Simulation summary

DFT-PBEsol gives LaCoAl4(001) surface (space group Pmma) (6.9 Å film) a work function of 3.2 eV.

HSE06@PBE predicts that ordered Cs0.25K0.75Cl (space group C2/m) has a calculated widest gap near the Fermi level of 6.218 eV and a calculated gap between filled and empty levels of 6.218 eV.